First-principles data

Formula, System, Functional, Remark, Result
MgO (magnesia), "nearest-neighbor Ga_Mg–V_Mg pair, charge +2, spin 3/2, about C2v symmetry, nucleus: Ga with 6 O at 1.97 to 2.10 Å, part of the defect, 3.58 Å from the atom with the most spin", PBEsol on HSE06 geometries, -, nuclear quadrupole coupling constant (NQCC) of gallium-69 -6.25 MHz; spin density integrated over the atom's Voronoi cell -0.001 electrons
reaction RhCp(CO)2* → RhCp(CO)* + CO* on Rh(211) precovered with 7.9 O per nm², 1.78 nm² cell, rev-vdW-DF2, "the barrier may be too high, as the path starts above the reactants' lowest state; the layer rearranges into a higher form than its reference, and a lower one may exist", "stretched Rh-C bond length in the TS geometry (bond breaking) 2.57 Å; magnitude of the imaginary vibrational wavenumber at the saddle point, slab kept rigid 83 cm-1; q_ads(TS), net Bader charge -0.21 e; zero-point vibrational energy correction to the forward reaction barrier -0.02 eV"
"(Be, Ge)-codoped w-GaN with Be on 4.17% and Ge on 4.17% of cation sites", "stress-free, one quasi-random Ga44Be2Ge2N48 cell, single domain", r2SCAN+rVV10, not checked against measurements, "piezoelectric coefficient e33 0.74 C m⁻²; piezoelectric coefficient e31 -0.42 C m⁻²; piezoelectric coefficient e15 -0.29 C m⁻²; e31,f -0.60 C m⁻²"
initially clean buckled-dimer Si(100)-p(2×2) with 13.5 F atoms added per nm², "one impact of a neutral 35 eV Ar atom, incident along the normal, on a line that passes 0.72 Å from F 1.0 Å above the top and 1.81 Å from Si 0.2 Å below the top, slab at 0 K, depths below the host's highest atom, negative above it", r2SCAN molecular dynamics, "one trajectory, not a mean", E_k(projectile) at t = 32.2 fs 11.15 eV; E_k(projectile) at t = 42.5 fs 5.95 eV; E_k(projectile) at t = 77.8 fs 2.19 eV; E_k(projectile) at t = 129.4 fs 0.62 eV; E_k(projectile) at t = 198.4 fs 0.85 eV; E_k(projectile) at t = 258.4 fs 1.01 eV
amorphous In-Ga oxide (In:Ga = 1:5), "O atom (bonded to 4 Ga; 2.47 Å from the defect) at interstitial H (charge -1; as H on metal; nearest metals Ga at 1.7 Å, Ga at 1.8 Å, Ga at 2.7 Å, Ga at 3.2 Å and Ga at 3.2 Å)", r²SCAN, such values missed their lab check; a learned potential made the glass; usually not the lowest form at this charge, ¹⁷O quadrupole coupling constant (C_Q) 2.15 MHz; asymmetry parameter η of the electric field gradient tensor 0.85
bare (110)-oriented tungsten surface, "ordered monolayer of the amine C6H7N (R-NH2 → RNH2*, R = phenyl), 3.54 molecules per nm², 1 per cell", rev-vdW-DF2, "not checked against measurements; a ring has leant over, and binds through its carbons", energy change per molecule on reaction of the gas with the uncoated surface (negative if energy is released) -1.67 eV; monolayer formation energy per unit area from the uncoated surface and the gas (negative if favourable) -5.9 eV/nm²
"TiN(111), with a full layer of NH in the places of the next N", "surface Ti atom (bonded to 2 N, and to 3 O of the adsorbate; 1.4 Å above the adsorbate-free surface's top heavy atom) beside reacted O3 (split into HO2 (with H from the slab, on Ti) and O (on Ti)), coverage 1.08 per nm²", r2SCAN on r2SCAN+rVV10 geometries, an idealized termination; other products may be lower, "Bader charge on Ti in the ground state 2.09 e; Bader atomic charge q(Ti) in the core-hole final state, hole charge counted 1.84 e"
SiO₂ on (001) silicon under 1.5% in-plane biaxial compression, Si atom (bonded to 1 O at 1.62 Å and 3 Si at 2.30 to 2.31 Å; bonded to the added O; 7.4 Å into the Si from the interface) at interstitial O (charge 0; 8.1 Å into the Si from the interface) in a stack, r2SCAN ΔSCF on HSE06 geometries, atoms' shifts narrowly missed their lab check; one small model of the interface; the frozen core made Si's shifts 12% too large in test molecules, Si 2p core-level shift relative to the mean binding energy inside defect-free Si 0.49 eV